DFT results

Calculations on a neutral vacancy on the Bi sublattice (V_Bi) in orthorhombic Bi2Al4O9 [Pbam, #55] (supercell of 30 atoms) with PBEsol yield a total magnetization of the cell of 1.007 μB and a largest local magnetic moment (spin contribution) of 0.394 μB.
With r²SCAN, we obtain for a cubic VCoSi(110) slab [F-43m, #216] (slab thickness = 5.7 Å) a surface formation energy of 2.9 J m⁻².
Calculations on orthorhombic ScInAl2O6 [Imm2, #44] with vdW-DF yield a formation energy from the elements of -2.9 eV/atom.
Calculations on a monoclinic SiO2(100) slab [P21, #4] (slab thickness = 4.3 Å) with PBEsol yield an E_vac − E_CBM of 2.9 eV. Experiment gives SiO2 (amorphous) an electron affinity of 0.9 eV (298 K).